crystal & symmetry & case & functional & azimuthally averaged mean surface stress (tensile > 0) [N/m] \\
\hline
SbTeSe3(001) & P2_1/m, monoclinic & top layer a half-occupied layer of Se, then Se and Sb and, on the other side, top layer a half-occupied layer of Se, then Te & r2SCAN+rVV10 & -0.2 \\
Rb2KBiF6 & Fm-3m & (100) surface, ending in KBiF4 over F and, on the other side, ending in F over 2 Rb & r²SCAN & 0.6 \\
Cu2PrBa2TlO7(100) & P4/mmm, tetragonal & top layer Tl0.5O (out of TlCu2O4), then Ba2PrO3 and, on the other side, top layer Tl0.5Cu2O3 (out of TlCu2O4), then Ba2PrO3 & r²SCAN & 0.9 \\
PbZrO3 & I4/mcm & (110) surface, ending in O over Zr2O2 and, on the other side, ending in Pb2O2 over O & r²SCAN & 0.6 \\